- anti-CdI2-type ditantalum carbide, (11-20) plane strained biaxially by -0.8%: SCAN+rVV10 (remark: doubtful) mean carrier speed at the Fermi energy 4.533 10⁵ m/s
- ZnPbF₆ (No. 148), [1-100] axis strained uniaxially by +3%: QSGW computed minimum direct band gap 7.665 eV
- In₃Al₃As₂Sb₄ (No. 156): MS0 formation energy from the elements -0.23 eV per atom
- MgY2ScN (P4/mmm): DFT-PBEsol electrical resistivity at 300 K 52.8 μΩ·cm